DFT results

crystal  system  method  remark  result
amorphous SiO2 surface with 4.1 F atoms per nm²  reaction F* + aniline → NHPh* + HF, 1.45 nm² surface unit cell  HSE06-D3(BJ)//r2SCAN+rVV10  r2SCAN+rVV10 missed its lab check on barriers; one patch of a glass that a learned potential made; the slab has a lower form  activation barrier from the adsorbed state 1.50 eV; transition-state energy relative to the separated reactants 0.71 eV
otherwise Cl-covered Si(001)-2×1 with rebonded SB steps  reaction CH3* + H* → CH4(g) (recombinative desorption) at two neighbouring rebonded atoms at a step's foot (Si-CH3 and Si-H), 4.73 nm² cell  HSE06-D3(BJ)//r2SCAN+rVV10  r2SCAN+rVV10 missed its lab check on barriers; a state with two lone dangling bonds may have a lower, spin-polarized form  forward activation energy 3.00 eV; reverse barrier from the adsorbed products 0.95 eV